Formula; Space group; Method; Result; measured
Bi2CsRb2Tl; Ibam; r2SCAN+rVV10; "⟨V_Bader⟩(Cs) 44.7 Å^3; ⟨V_Bader⟩(Rb) 34.8 Å^3; ⟨V_Bader⟩(Tl) 31.4 Å^3; ⟨V_Bader⟩(Bi) 64.1 Å^3"; -
CsNpO6Sb; Imma; DFT (r2SCAN); heat of formation -2.37 eV/atom; -
CCd2F2N2; C2/m; r2SCAN with spin–orbit coupling; "spin splitting of the valence band 0.00 meV; linear-in-k valence-band spin-splitting parameter 0.00 eV Å; energy separation of the spin-split conduction bands 0.00 meV; spin-splitting parameter α of the conduction band 0.00 eV Å"; -
GaIr3La3; Cmcm; DFT (r2SCAN); density of states at the Fermi level with spin-orbit coupling 0.49 per eV per atom; -
Bi2S4Sn3Te2; R-3m; hybrid DFT (HSE06); calculated bandgap 0.26 eV; -
NaCl-type lanthanum phosphide; -; r2SCAN+rVV10; bulk modulus B_0 78 GPa; bulk modulus 67 GPa
AlPd4YZn2; R-3m; DFT (r2SCAN); "Y-site V_zz -1.86 ×10²¹ V/m²; Y quadrupolar asymmetry parameter η_Q 0.00; Zn-site V_zz 2.90 ×10²¹ V/m²; Zn quadrupolar asymmetry parameter η_Q 0.00; size of the Zn NMR quadrupolar coupling C_Q 8.56 MHz; highest Zn NQR frequency 2.57 MHz"; -
K3Mg2NaSn2; Pm; r2SCAN shifted to the HSE06 gap; "calculated absorption onset relative to the band gap 0.35 eV; energy at which direct absorption first reaches 10 per micrometre 1.33 eV; absorption coefficient at 589 nm from direct transitions 67 per μm; ideal solar cell efficiency η (thickness L = 0.5 μm, direct absorption) 4.8 %"; -
SrPdP2; Cmcm; DFT (r2SCAN); density of states at the Fermi energy 0.30 per eV per atom; -
Ag2AuZn8; C2/m; DFT (r2SCAN); "hyperbolic window width 0.00 eV; interband ε_2 averaged over 800–2500 nm 54"; -
Ni5YZn7; Imm2; DFT (r2SCAN); "colour parameter L* 81; a* coordinate in CIELAB color space 2; CIELAB b* 3; CIE 1976 a,b chroma 3"; -
Ag3La3Y2; Immm; DFT (r2SCAN); "intensity reflection coefficient at 450 nm 52 %; intensity reflection coefficient at 550 nm 55 %; intensity reflection coefficient at 633 nm 55 %; intensity reflection coefficient at 650 nm 56 %"; -
Bi4Ca3Rh2; C2/m; r2SCAN+rVV10; ρλ along the worst axis 62.8 ×10⁻¹⁶ Ω m²; -
BiGa3Pt4Sr2; P-4m2; DFT (r2SCAN); "average net Bader charge per Sr atom 1.45 e; average net Bader charge per Pt atom -1.17 e; average net Bader charge per Ga atom 0.49 e; average net Bader charge per Bi atom 0.31 e"; -
RbRhSSe; R3m; r2SCAN shifted to the HSE06 gap; "calculated absorption onset relative to the band gap 0.16 eV; energy at which direct absorption first reaches 10 per micrometre 2.41 eV; absorption coefficient at 589 nm from direct transitions 0.00 per μm; ideal solar cell efficiency η (thickness L = 0.5 μm, direct absorption) 17.8 %"; -
O9Sr2V3; Cc; r2SCAN+U; "elastic tensor component C11 175 GPa; elastic tensor component C12 54.8 GPa; elastic tensor component C13 68.7 GPa; elastic tensor component C22 191 GPa; elastic tensor component C23 62.7 GPa; elastic tensor component C33 104 GPa"; -